Simulation summary

| compound | system | theory | remark | change in vacuum level on adsorption [eV] | adsorbate magnetic moment, Hirshfeld spin analysis, magnitude [μ_B] |
|---|---|---|---|---|---|
| atomic F adsorbed on bare Si(111), with adatoms and rest atoms (2×2) | at an adsorbate coverage of 0.65 per square nanometre | r2SCAN+rVV10 | the gap nearly closes, so it's sensitive to the cell and method | 0.09 | 0.00 |